Calculated properties

| Formula | Symmetry | Case | Functional | Remark | Result |
|---|---|---|---|---|---|
| Y5Sc3 | P4mm | neutral antisite Sc on the Y sublattice (Sc_Y) (site 2 of 4), 32-atom cell, Y-rich | HSE | doubtful: it includes the strain energy of another functional's geometry | formation energy -0.2 eV |
| Ba2MgAl3Ge4 | C222 | Cd substituting for Al (5-fold site), 1 in 9 | GGA-PBEsol | - | energy of substitution 0.1 eV |
| FeWO4Cl | P4/nmm | nanosheet, 1 layer | r²SCAN | not the ground state | largest on-site spin moment 4.045 μB |
| BiIn2Sb3Te9 | Cm | nanosheet, 2 layers | HSE06+D3 | - | E_vac − E_CBM 4.8 eV |